Crystal; Space group; Functional; Net moment [μB/atom]
tetragonal Ge2Si; P-42m; DFT-r2SCAN; 0.00
orthorhombic BaRh2Se4; Pmmn; r2SCAN+rVV10; 0.00
Bi2Cr3O12; C2/c; r2SCAN+rVV10; 0.00
Hf3C2Bi2; R-3m; DFT-r2SCAN; 0.00
triclinic AsS3; P1; r2SCAN+rVV10; 0.00
Zr3O3N2; Cmcm; r2SCANh; 0.00
tetragonal RaBa3SrO(O2)4; P4/nmm; DFT-r2SCAN; 0.00
BaTiN2; R3; DFT-r2SCAN; 0.00
tetragonal NaBa4Lu2ScH6O6; P4nc; DFT-r2SCAN; 0.00
Hf2N2Te; P42/mmc; DFT-r2SCAN; 0.00
monoclinic Mg2AlGe2P5; P21; DFT-r2SCAN; 0.00
orthorhombic AgHgTeI; Pmma; HSE06+D3; 0.00
rhombohedral Ti4GeN3; R-3m; DFT-r2SCAN; 0.00
tetragonal CsPdPtGe2; I-4m2; DFT-r2SCAN; 0.00
rhombohedral Pd3PtGa4; R3; DFT-r2SCAN; 0.00
cubic Ga2Ge2O7; Fd-3m; DFT-PBEsol; 0.00